Calculated properties

Task: estimate the PBEsol result for anti-site disordering in rhodium silicide (RhSi) (space group Pnma) (S_LRO = 0.76, versus 1 for the ordered crystal and 0 for random site occupancy) (remark: the lattice partly rebuilt itself on relaxing; a cell changed shape, which a film might not allow).
Answer: typical Rh–Rh nearest-neighbor distance 2.78 Å, typical separation of Rh from its nearest Si neighbour 2.35 Å and typical Si–Si nearest-neighbor distance 2.61 Å